{"formula": "tetragonal BaU2O7 (barium diuranate)", "sg": "I4_1/amd", "xc": "r2SCAN", "E_form [eV/atom]": -3.38, "experimental value": "formation enthalpy = -3237.2 kJ/mol (298.15 K, solution calorimetry)"}
{"formula": "Ti3Se2", "sg": "I4/mmm", "xc": "r²SCAN+rVV10", "E_form [eV/atom]": -1.06}
{"formula": "trigonal GaAlN2", "sg": "P3m1", "xc": "r2SCAN", "E_form [eV/atom]": -1.13}
{"formula": "MgCdSn2As4", "sg": "I-4", "xc": "r²SCAN+rVV10", "E_form [eV/atom]": -0.29}
{"formula": "monoclinic Cu2ZnSiSeS3", "sg": "Cm", "xc": "r2SCAN", "E_form [eV/atom]": -0.62}
{"formula": "orthorhombic VOF (vanadium(III) oxyfluoride)", "sg": "Pmn2_1", "xc": "r²SCAN+U", "E_form [eV/atom]": -2.84}
{"formula": "monoclinic Ba2Ta6O15(TeO3)2", "sg": "C2/m", "xc": "r2SCAN", "E_form [eV/atom]": -2.83}
{"formula": "Cu3MgFe2O8", "sg": "R-3m", "xc": "r²SCAN+U", "E_form [eV/atom]": -1.41}
{"formula": "andalusite-type Al2GeO5", "xc": "r2SCAN", "E_form [eV/atom]": -2.74}
{"formula": "tetragonal BaHBr (barium hydride bromide)", "sg": "P4/nmm", "xc": "r²SCAN+rVV10", "E_form [eV/atom]": -1.69}
{"formula": "hexagonal ZnTi4N3", "sg": "P6_3/mmc", "xc": "r2SCAN", "E_form [eV/atom]": -1.55}
{"formula": "trigonal Sr3Te2Se", "sg": "P-3m1", "xc": "r²SCAN+rVV10", "E_form [eV/atom]": -2.14}
{"formula": "Cs2CaF4", "sg": "I4/mmm", "xc": "r2SCAN", "E_form [eV/atom]": -3.49}
{"formula": "CuFe2O2(PO4)2", "sg": "P21/c", "xc": "r²SCAN+U", "E_form [eV/atom]": -1.77}
{"formula": "monoclinic La3Os2O10", "sg": "C2/m", "xc": "r2SCAN", "E_form [eV/atom]": -2.54}
{"formula": "hexagonal Mg3MnH7", "sg": "P6_3/mmc", "xc": "r2SCAN", "E_form [eV/atom]": -0.28}
{"formula": "K3YSi2O7", "sg": "P63/mmc", "xc": "r2SCAN", "E_form [eV/atom]": -2.94}
{"formula": "Cs2AgSbCl6 double perovskite", "sg": "Fm-3m", "xc": "r²SCAN+rVV10", "E_form [eV/atom]": -1.59}
{"formula": "orthorhombic K3Y(BO3)2", "sg": "Pnnm", "xc": "r2SCAN", "E_form [eV/atom]": -2.70}
{"formula": "hexagonal Na3Sr3GaAs4", "sg": "P6_3mc", "xc": "r²SCAN+rVV10", "E_form [eV/atom]": -1.01}
{"formula": "tetragonal Ba2Ca2P2O", "sg": "I4/mmm", "xc": "r²SCAN+rVV10", "E_form [eV/atom]": -1.94}
{"formula": "MgBe2Se3", "sg": "Cc", "xc": "r2SCAN", "E_form [eV/atom]": -1.07}
{"formula": "tetragonal LaAgMo2O8 (silver lanthanum molybdate)", "sg": "I-4", "xc": "r2SCAN", "E_form [eV/atom]": -2.35}
{"formula": "monoclinic HfCl4 (hafnium tetrachloride)", "sg": "P2/c", "xc": "r²SCAN+rVV10", "E_form [eV/atom]": -2.17, "experimental value": "formation enthalpy = -2.06 eV/atom (298 K)"}